According to optB88-vdW, Se4 Te1 Zn5 (space group Imm2) has a lowest ω_opt(Γ) (< 0 if imaginary) of 38.80 cm^-1.
According to PBE, B3 Ga1 P4 (space group P-43m) has a lowest ω_opt(Γ) (< 0 if imaginary) of 181.1 cm^-1.
According to r2SCAN, Al1 Fe3 (space group Fm-3m) (under 2.5 GPa) (remark: doubtful) has a lowest ω_opt(Γ) (< 0 if imaginary) of 189.5 cm^-1.
At the LDA level, MgGeCSe (space group R3m) shows a lowest ω_opt(Γ) (< 0 if imaginary) of 107.2 cm^-1.
At the PBE+D3(BJ) level, Mo2 Se3 Te1 (space group P3m1) shows a lowest ω_opt(Γ) (< 0 if imaginary) of 31.12 cm^-1.
According to LDA, AsI3 (space group R-3) (at 4 GPa) has a lowest ω_opt(Γ) (< 0 if imaginary) of 53.55 cm^-1.
According to PBE, 2H-AgGaO2 ((0001) biaxial strain, ε = -2.4%) has a lowest ω_opt(Γ) (< 0 if imaginary) of 40.26 cm^-1.
According to PET-OMAD-S (machine-learned potential), Hf1 Si8 Ti3 (space group Amm2) has a lowest ω_opt(Γ) (< 0 if imaginary) of 154.6 cm^-1.
As measured, unstrained BaTiO3 (P4mm) has an electronic permittivity of 5.76 (square of refractive index) and a refractive index of 2.365 (at 546 nm). At the PBEsol level, tetragonal BaTiO3 (space group P4mm) (+1% biaxial strain in the (100) plane, other dimensions held) shows a lowest ω_opt(Γ) (< 0 if imaginary) of -167.9 cm^-1, an average ε∞ of 6.098 and a mean long-wavelength refractive index of 2.469.
At the PET-OMAD-S (machine-learned potential) level, K2CdSiSe4 (space group I-4) (+1% uniaxial strain along [110]) shows a lowest ω_opt(Γ) (< 0 if imaginary) of 25.24 cm^-1.
At the PBEsol level, HfTiSO (space group P3m1) (on the lattice of HfZrSO) shows a lowest ω_opt(Γ) (< 0 if imaginary) of 134.0 cm^-1.
At the SevenNet-l3i5 (machine-learned potential) level, Al1 O3 Y1 (space group P3m1) shows a lowest ω_opt(Γ) (< 0 if imaginary) of 130.6 cm^-1.